Computed values

| crystal | system | theory | remark | initial-state zinc 1s core-electron binding energy minus its mean value in the film without defects [eV] | Zn 1s binding energy shift in the initial-state approximation, relative to the same atom without the defect [eV] |
|---|---|---|---|---|---|
| amorphous InGaZnO4 of low density (5.53 g/cm³) | Zn atom (neighbours O at 1.89, 1.97 and 2.02 Å; H at 1.65 Å; nearest metal Ga at 3.16 Å; 1.65 Å from the defect) at interstitial H (charge -1; as H on metal; nearest metals Zn at 1.7 Å, In at 1.9 Å, Ga at 3.1 Å, Ga at 3.4 Å and Zn at 3.4 Å) | r2SCAN | not checked against measurements; a learned potential made the glass; usually not the lowest form at this charge; without the cell's charged background, about 0.2 eV higher per unit of positive charge; with the core hole its sign may differ | 0.10 | -0.02 |